* Si vacancy near the interface of SiO2 on the polar faces of 4H-SiC (model 4), 3.8 Å into the 4H-SiC from interface 2, the C face, (000-1), of 4H-SiC against SiO2, at a site bonded to 4 C: HSE06 (remark: one site in one model; this method missed its lab check) defect level (-2/-3) above EV of a-SiO2 5.30 eV, energy from the -2/-3 transition level up to the amorphous SiO2 CBM 2.17 eV